Within transition-state theory on optB88-vdW//r2SCAN+rVV10 (no better than guessing on published processes), the initial uptake of tetrakis(dimethylamido)hafnium with no inhibitor on bare tungsten(110) versus amorphous TiO2, OH coverage 4.1 nm⁻² (precursor pressure of 10 Pa) (remark: r2SCAN+rVV10 missed its lab check on sticking probabilities; first steps on ideal surfaces, not a film's selectivity; one patch of a glass that a learned potential made; this approach missed its lab check on selectivity; uptake on W(110) may be too high) is found to have a log10[uptake rate on W(110) / uptake rate on TiO2] at 150 °C of 0.0, a log10[uptake rate on W(110) / uptake rate on TiO2] at 250 °C of 0.0 and a log10[uptake rate on W(110) / uptake rate on TiO2] at 350 °C of 0.0.